DFT results

La6Rh2CoPt [No. 146] | DFT-LDA | density of states N(E) averaged over approximately EF ± 0.4 eV 0.740 states/eV per atom